| Formula | System | Functional | Remark | Result |
|---|---|---|---|---|
| near-interfacial V_O in an amorphous Al₂O₃/In₃GaZn₂O₈ bilayer, both layers amorphous | 0.4 Å into the amorphous In3GaZn2O8 from interface 1, total charge 0, reaction: the O vacancy + H2 → 2 H on its cations | r2SCAN + transition-state theory with a kT/h prefactor | one path at one site in one model; not checked against measurements | decadic logarithm of the forward rate constant in 1/s, corrected for zero-point energy, at 125 °C 5.0; decadic logarithm of the forward rate constant in 1/s, corrected for zero-point energy, at 400 °C 8.5; log10(k_reverse [s⁻¹]) at 125 °C, incl. ZPE -2.1; log10(k_reverse [s⁻¹]) at 400 °C, incl. ZPE 4.3 |
| MeSO3H adsorbed on dried amorphous SiO2, with strained, exposed Si and 1.4 free OH per nm² | coverage 0.69 per nm², intact | ωB97M-V//r2SCAN+rVV10 | the same calculation in r2SCAN+rVV10 missed its lab check; one small patch, and a learned potential made the glass; the surface is metastable, as it has a lower form; at best metastable, as a reacted form is lower in r2SCAN+rVV10 | adsorption energy (negative if bound) -1.33 eV |
| low-density a-InGaZnO₄ (ρ = 4.75 g/cm³) | O atom (bonded to 1 In, 1 Ga and 1 Zn; 2.97 Å from the defect) at an O vacancy (charge +2; the missing O was bonded to 2 In and 1 Ga; nearest metals Ga at 1.7 Å, In at 2.5 Å, In at 2.7 Å, Zn at 3.1 Å and In at 3.4 Å) | LAK on r2SCAN geometries | such values missed their lab check; a learned potential made the glass | nuclear quadrupole coupling constant C_Q of ¹⁷O 4.21 MHz |
| diamond cubic elemental silicon | interstitial hydrogen complexed with a substitutional selenium dopant, charge +1 | DFT-r2SCAN | such values missed their lab check; one k-point can split like atoms by about 0.3 eV; the frozen core may make Si's shifts 10 to 20% too large | Si 2p binding energy shift relative to defect-free bulk in the initial-state approximation (single atom 0.8 Å from the defect centre) 0.05 eV; average change in silicon 2p binding energy from its perfect-crystal value for 3 atoms 2.5 Å from the defect center (initial-state approximation) 0.13 eV; average change in silicon 2p binding energy from its perfect-crystal value for 3 atoms 3.9 Å from the defect center (initial-state approximation) 1.12 eV; average change in silicon 2p binding energy from its perfect-crystal value for 3 atoms 4.0 Å from the defect center (initial-state approximation) 0.14 eV; average change in silicon 2p binding energy from its perfect-crystal value for 5 atoms 4.5 Å from the defect center (initial-state approximation) 0.38 eV; average change in silicon 2p binding energy from its perfect-crystal value for 3 atoms 4.6 Å from the defect center (initial-state approximation) 0.15 eV |
| H₃O⁺-assisted B–O bond scission by aqueous HF in the BF₂–OSi(OH)₃ cluster model of borosilicate glass | 3 further explicit waters, etchant at 1 mol/L, its parts already together, associative path | ωB97M-V/SMD//B3LYP-D4 | this method missed its lab check; the change with temperature is unreliable; rough, as its top isn't a saddle | ΔG‡ at 80 °C (maximum rise in G from the reactants or any prior minimum) 62.2 kJ mol⁻¹; log10 k (Eyring, per bond, k in s⁻¹, 80 °C, 1 M preassociated etchant) 3.7 |
| product complex of the gas-phase ligand exchange Mo(N(CH3)2)4 + BH3 → MoH(N(CH3)2)3 + BH2N(CH3)2 | singlet | ωB97M-V//ωB97X-D3(BJ) (ωB97X-V for some structures) | not checked against measurements | enthalpy relative to the separated reactants at 298 K -164.8 kJ mol⁻¹ |
| amorphous Si3N4 with 4.3 NH2 and 4.3 NH per nm² | Br atom (no bond to the surface; accepting 3 H bonds from N) of reacted HBr (split into Br (with no bond to the surface) and H (on N)), coverage 0.86 per nm² | r2SCAN ΔSCF on r2SCAN+rVV10 geometries | not checked against measurements; one small patch, and a learned potential made the glass; the surface is metastable, as it has a lower form; other products may be lower | chemical shift ΔEb of the bromine 3d5/2 binding energy relative to bromine bonded to hydrogen in HBr vapour -6.03 eV; initial-state term of ΔEB(Br 3d5/2) relative to Br attached to H in HBr gas -3.83 eV; screening contribution to the Br 3d5/2 binding energy shift with respect to Br bound to H in gaseous HBr -2.20 eV |
| amorphous In-Ga-Zn oxide (In:Ga:Zn = 2:1:2) | O atom (bonded to 1 In, 1 Ga and 1 Zn at 1.90 to 2.08 Å), defect-free, quenched sample 1 | LAK on r2SCAN geometries | such values missed their lab check; a learned potential made the glass | nuclear quadrupole coupling constant C_Q of ¹⁷O 2.95 MHz |